Calculations on Hg4SSe2Te (Amm2) with MS0 (remark: doubtful: it includes the strain energy of another functional's geometry) yield a formation energy of -0.19 eV/atom.